Calculated properties

formula; method; result
gas-phase reaction YCp3(OMe2) → YCp3 + Me2O; PBE0-D3(BJ); "Y-O distance to the leaving ligand in the reactant 2.550 Å; total Wiberg-Mayer bond order to the leaving ligand 0.24; relaxed force constant of the bond that breaks 36 N/m; Bader charge on the leaving ligand in the reactant 0.01 e; electronic dissociation energy to unrelaxed fragments 74 kJ/mol"
the gas-phase reaction Y(OAc)3 → Y(OAc)2 + OAc; PBE0-D3(BJ); "Y-O distance to the leaving ligand in the reactant 2.282 Å; total Wiberg-Mayer bond order to the leaving ligand 0.77; Bader charge on the leaving ligand in the reactant -0.77 e; electronic dissociation energy to unrelaxed fragments 606 kJ/mol"